{"formula": "LuAu3Al7", "sg": "R-3c", "case": "Cd substituting for Au, 1 in 12", "xc": "r²SCAN", "density of states within about 0.4 eV of the Fermi energy [states/eV per atom]": 0.150}
{"formula": "Al4As2PSb", "sg": "Pm", "xc": "LDA", "remark": "doubtful", "average electron effective mass [m0]": 0.28}
{"formula": "HfZrSSe3", "sg": "Pm", "case": "2D sheet, 2 layers", "xc": "PBE+D3(BJ)", "electron affinity [eV]": 5.2}
{"formula": "SnSi4CGe4", "sg": "Cm", "case": "neutral Si-site vacancy (VSi) (site 3 of 4), 30-atom cell, from the pure elements", "xc": "PBEsol", "ΔE_f [eV]": 1.0}